Formula & Space group & System & Functional & Net spin on all the Cd atoms [electrons] & Net spin on all the Ga atoms [electrons] & Net spin on all the Mg atoms [electrons] & Net spin on all the N atoms [electrons] \\
\hline
wurtzite GaN & P63mc & Cd on Ga's site next to Mg on Ga's site, charge -1, spin 1/2, about Cs symmetry & PBEsol on HSE06 geometries & 0.05 & 0.01 & 0.00 & 0.94 \\